First-principles data

## AlVO₄ (#12)
r2SCAN+D3(BJ) results
calculated bandgap energy: 2.7 eV

## BaCu3Si (R3m)
BEEF-vdW results
volume per atom: 20 Å³ per atom

## Ga₂AlN₃ (#156), under 10 GPa pressure
PET-MAD-S 1.6 (machine-learned potential) results
κ_l,avg (300 K): 175.3 W/m-K
phonon thermal conductivity perpendicular to the c-axis at 300 K: 194.3 W/m-K
phonon thermal conductivity along the c-axis at 300 K: 137.1 W/m-K
isotopically pure lattice thermal conductivity κ_pure at 300 K, averaged over x, y and z: 200.8 W/m-K

## CdSiN₂ (#122)
SOGGA results
remark: without LO-TO splitting
maximum zone-center phonon frequency (no LO-TO splitting): 901 cm⁻¹

## HfZn₂Sb (#119)
DFT-r2SCAN results
electronic density of states near the Fermi level (within about 0.2 eV): 0.327 states/eV per atom
average electron speed at the Fermi level: 5.965 10⁵ m/s
directionally averaged bare plasma frequency: 4.551 eV
in-plane Drude plasma frequency: 4.928 eV
free-carrier plasma energy in the c direction: 3.682 eV
ρ_0λ averaged over transport directions: 16.85 10⁻¹⁶ Ω m²

## LaRuCoB2 (I-4m2)
DFT-PBEsol results
bulk modulus B_0: 132 GPa

## Co₄SiGe (#74)
DFT-PBEsol results
remark: without LO-TO splitting
maximum zone-center phonon frequency (no LO-TO splitting): 433 cm⁻¹

## Ca₃YLu₂Rh₆ (#65)
DFT (LDA) results
electronic density of states near the Fermi level (within about 0.4 eV): 0.398 states/eV per atom